Computed values

At the DFT (PBEsol) level, SrCaLa4In2N2 [I4/mmm, tetragonal] (uniaxial ε_[110] = +3.6%, ε⊥ = 0) (remark: doubtful: the average over energy may be far from the value at the Fermi level itself, and can even change the other way) shows an electronic density of states near the Fermi level (within about 0.2 eV) of 0.544 states/eV per atom.
At the DFT-LDA level, Si4C3Ge [Pmm2] (at 3 GPa) shows an electronic density of states near the Fermi level (within about 0.2 eV) of 0.100 states/eV per atom.
At the hybrid DFT (HSE06) level, ZrPt5Sb [P4/mmm, tetragonal] shows an electronic density of states near the Fermi level (within about 0.2 eV) of 0.372 states/eV per atom.
At the r2SCAN+rVV10 level, Ge6SiC [R3m] (-1% uniaxial strain along [0001]) shows an electronic density of states near the Fermi level (within about 0.2 eV) of 0.059 states/eV per atom, a total energy per atom referenced to zero strain of 1.179 meV/atom and a σ (uniaxial, tension positive) of -1.950 GPa.
At the DFT (r2SCAN) level, Y3InO [Pm-3m, cubic] (using the Y3AlO cell parameters) shows an electronic density of states near the Fermi level (within about 0.2 eV) of 0.551 states/eV per atom.
At the DFT-LDA level, Ge9C [R3m, rhombohedral] (+1.6% uniaxial deformation along [0001]) shows an electronic density of states near the Fermi level (within about 0.2 eV) of 0.081 states/eV per atom.
At the revTPSS level, Nb2Ru2CN3 [P2/m] shows an electronic density of states near the Fermi level (within about 0.2 eV) of 0.438 states/eV per atom.
At the DFT (r2SCAN) level, SnSiGe2 [P3m1] (at 4.5 GPa) shows an electronic density of states near the Fermi level (within about 0.2 eV) of 0.061 states/eV per atom.
At the hybrid DFT (HSE06) level, Mg2Pt6B [Fm-3m, cubic] shows an electronic density of states near the Fermi level (within about 0.2 eV) of 0.412 states/eV per atom, a GH of 62.17 GPa, a VRH-averaged elastic modulus E of 169.2 GPa, an elastic modulus C11 of 266.2 GPa, an elastic modulus C12 of 171.5 GPa and an elastic modulus C44 of 74.58 GPa.
At the OFR2 level, NiAuBi2 [P-3m1] shows an electronic density of states near the Fermi level (within about 0.2 eV) of 0.486 states/eV per atom.
At the HISS level, SrIrZnGa [R3m, rhombohedral] shows an electronic density of states near the Fermi level (within about 0.2 eV) of 0.448 states/eV per atom and a ⟨vF⟩ of 5.568 10⁵ m/s.
At the DFT (r2SCAN) level, rhombohedral Bi [R-3m, rhombohedral] (-1.5% uniaxial deformation along [1-100]) shows an electronic density of states near the Fermi level (within about 0.2 eV) of 0.075 states/eV per atom, a total energy per atom referenced to zero strain of 1.111 meV/atom and a σ (uniaxial, tension positive) of -0.653 GPa.
Measurements on Fe0.5Co0.5 (B2, Pm-3m) find an ordered moment of 3 μB (for Fe, ordered alloy, approximate value, polarised neutron diffraction). According to OFR2, FeCo [Amm2] has an electronic density of states near the Fermi level (within about 0.2 eV) of 1.279 states/eV per atom, a spin polarization P close to the Fermi level of -28.26 % and a highest spin moment of any atom of 2.465 Bohr magnetons.
At the MS-PBEl level, Ti2TaAl5 [Pmmm, orthorhombic] shows an electronic density of states near the Fermi level (within about 0.2 eV) of 0.388 states/eV per atom.
According to DFT (r2SCAN), Ti5Ga [Cmmm, orthorhombic] has an electronic density of states near the Fermi level (within about 0.2 eV) of 1.190 states/eV per atom.
According to hybrid DFT (HSE06), Zn2Cu [P4/nmm, tetragonal] has an electronic density of states near the Fermi level (within about 0.2 eV) of 0.176 states/eV per atom.
According to TASK, BSb [R-3m, rhombohedral] has an electronic density of states near the Fermi level (within about 0.2 eV) of 0.026 states/eV per atom.
According to DFT (r2SCAN), ScGeS [P4/nmm] has an electronic density of states near the Fermi level (within about 0.2 eV) of 0.298 states/eV per atom, an orientationally averaged unscreened plasma frequency of 5.694 eV, an ab-plane unscreened plasma frequency of 6.897 eV, a Drude ħω_p (c-axis component) of 1.464 eV, a product of resistivity and electron mean free path, averaged over directions of 15.28 10⁻¹⁶ Ω m² and an in-plane ρ0 × λ (⊥ c) of 10.67 10⁻¹⁶ Ω m².
At the HSE12s level, Hf3TiPd2 [P4mm] (-2.4% biaxial strain in the (001) plane, other dimensions held) shows an electronic density of states near the Fermi level (within about 0.2 eV) of 0.546 states/eV per atom, a total energy per atom referenced to zero strain of 22.76 meV/atom and a mean in-plane normal stress in the tension-positive convention of -8.598 GPa.
According to vdW-DF3-opt2, SrPd [R-3m, rhombohedral] (using the SrCu cell parameters) has an electronic density of states near the Fermi level (within about 0.2 eV) of 0.672 states/eV per atom and a ⟨vF⟩ of 2.635 10⁵ m/s.
According to DFT (r2SCAN), Ti2CrMn2Fe [C2/m, monoclinic] (using the Zr2CrMn2Fe cell parameters) (remark: doubtful) has an electronic density of states near the Fermi level (within about 0.2 eV) of 0.922 states/eV per atom, a spin polarization P close to the Fermi level of -22.32 % and a highest spin moment of any atom of 3.343 Bohr magnetons.
According to DFT (PBEsol), RuCuZn2 [P4/mmm, tetragonal] has an electronic density of states near the Fermi level (within about 0.2 eV) of 0.395 states/eV per atom, a ⟨vF⟩ of 4.665 10⁵ m/s, a GH of 72.83 GPa, a VRH-averaged elastic modulus E of 192.3 GPa, an elastic modulus C11 of 274.9 GPa and an elastic modulus C12 of 97.18 GPa.
At the optB88-vdW level, WGa2 [R-3m, rhombohedral] shows an electronic density of states near the Fermi level (within about 0.2 eV) of 0.645 states/eV per atom.
At the DFT (PBEsol) level, Sr4IrAu [P4/mmm, tetragonal] shows an electronic density of states near the Fermi level (within about 0.2 eV) of 0.211 states/eV per atom, a GH of 13.95 GPa, a VRH-averaged elastic modulus E of 37.03 GPa, an elastic modulus C11 of 55.30 GPa, an elastic modulus C12 of 39.32 GPa and an elastic modulus C13 of 13.97 GPa.